DFT results

Task: estimate the r2SCAN+rVV10 result for ordered Sr0.125Ca0.875SbS2F (P1).
Answer: modulus of rigidity (G) 11 GPa and Young modulus 30 GPa

Q: What does r2SCAN give for Al7B18 (R-3m)?
A: The heat of formation is -0.02 eV atom⁻¹.